Calculated properties

AlIrPtAs (space group Pmn2$_{1}$, orthorhombic) | MACE-MPA-0 (machine-learned potential) | shear modulus (Hill average): 49.14 GPa | Young's modulus (Hill average): 133.7 GPa
AlIn$_{2}$As$_{3}$ (space group I-4m2, tetragonal) | PBE+D3(BJ) | shear modulus (Hill average): 29.74 GPa | Young's modulus (Hill average): 76.39 GPa | elastic constant C11: 105.8 GPa | elastic constant C12: 26.27 GPa | elastic constant C13: 45.82 GPa
NiCo$_{2}$Fe$_{3}$ (space group Cmmm, orthorhombic) | PET-OMat-S (machine-learned potential) | shear modulus (Hill average): 56.49 GPa | Young's modulus (Hill average): 152.7 GPa
TiRu2IrO8 (space group P2/m) | SevenNet-0 (machine-learned potential) | shear modulus (Hill average): 66.03 GPa | Young's modulus (Hill average): 180.9 GPa
zinc-blende CdTe (space group F-43m) | WC | shear modulus (Hill average): 13.11 GPa | Young's modulus (Hill average): 35.86 GPa | elastic constant C44: 18.44 GPa | transverse speed of sound in a polycrystal: 1.505 km/s | elastic Debye temperature: 155.2 K [experiment: shear modulus = 14 GPa (polycrystal, 298 K), Young's modulus = 36.5 GPa (polycrystal, 298 K, hot-pressed), C44 = 20.61 GPa (zinc blende, 77 K), transverse speed of sound = 1.7 km/s (zincblende, 300 K), Debye temperature = 163 K (sphalerite, 0 K)]
1T-HfSe$_{2}$ (space group P-3m1, trigonal) | PBE+D3(BJ) | shear modulus (Hill average): 27.04 GPa | Young's modulus (Hill average): 65.12 GPa | elastic constant C11: 120.3 GPa | elastic constant C12: 23.47 GPa | elastic constant C13: 8.89 GPa
Bi4SbO4I (space group C2/m) | SevenNet-0 (machine-learned potential) | shear modulus (Hill average): 18.48 GPa | Young's modulus (Hill average): 46.69 GPa | Poisson's ratio (Hill average): 0.263 | longitudinal speed of sound in a polycrystal: 2.567 km/s | transverse speed of sound in a polycrystal: 1.455 km/s | elastic Debye temperature: 172.3 K
Ga$_{2}$InSbAs$_{2}$ (space group P3m1, trigonal) | PBEsol (remark: doubtful) | shear modulus (Hill average): 30.74 GPa | Young's modulus (Hill average): 78.23 GPa | elastic constant C11: 102.1 GPa | elastic constant C12: 37.96 GPa | elastic constant C13: 30.19 GPa | elastic constant C33: 114.5 GPa
In$_{7}$P$_{4}$As$_{3}$ (space group Cm, monoclinic) | GFN1-xTB (tight binding) | shear modulus (Hill average): 20.13 GPa | Young's modulus (Hill average): 54.39 GPa
Au$_{2}$Li (space group P-3m1, trigonal) | PET-OMat-S (machine-learned potential) | shear modulus (Hill average): 17.29 GPa | Young's modulus (Hill average): 48.71 GPa | elastic constant C11: 140.2 GPa | elastic constant C12: 103.6 GPa | elastic constant C13: 54.00 GPa | elastic constant C33: 116.5 GPa
W$_{2}$Nb (space group I4/mmm, tetragonal) | SevenNet-0 (machine-learned potential) | shear modulus (Hill average): 38.63 GPa | Young's modulus (Hill average): 110.4 GPa | elastic constant C11: 319.0 GPa | elastic constant C12: 250.3 GPa | elastic constant C13: 223.3 GPa | elastic constant C33: 296.2 GPa
Al4AsN3 (space group P-43m) | PBEsol (remark: doubtful: the k-mesh, or the interpolation on it, may be too coarse) | shear modulus (Hill average): 22.42 GPa | Young's modulus (Hill average): 63.13 GPa | elastic constant C11: 136.7 GPa | elastic constant C12: 102.4 GPa | elastic constant C44: 26.84 GPa | Poisson's ratio (Hill average): 0.408
ZnMg$_{3}$O$_{4}$ (space group Cmmm, orthorhombic) | rigid-ion Morse (force field) | shear modulus (Hill average): 103.6 GPa | Young's modulus (Hill average): 259.1 GPa | energy relative to the C2/m structure: 0.26 meV/atom
Au$_{3}$AlTh$_{2}$ (space group P-6m2, hexagonal) | MACE-MPA-0 (machine-learned potential) | shear modulus (Hill average): 34.23 GPa | Young's modulus (Hill average): 92.23 GPa | elastic constant C11: 184.0 GPa | elastic constant C12: 107.1 GPa | elastic constant C13: 75.75 GPa | elastic constant C33: 97.32 GPa
trigonal Al4TeSeS2 (space group P3m1) | PET-OMat-S+D3(BJ) (machine-learned potential) | shear modulus (Hill average): 17.59 GPa | Young's modulus (Hill average): 44.24 GPa | elastic constant C11: 87.59 GPa | elastic constant C12: 22.70 GPa | elastic constant C13: 11.38 GPa | elastic constant C33: 36.31 GPa
ZnGe2O5 (space group P-1) | rigid-ion Morse (force field) | shear modulus (Hill average): 69.92 GPa | Young's modulus (Hill average): 172.1 GPa | Poisson's ratio (Hill average): 0.231 | longitudinal speed of sound in a polycrystal: 5.915 km/s | transverse speed of sound in a polycrystal: 3.500 km/s | elastic Debye temperature: 526.0 K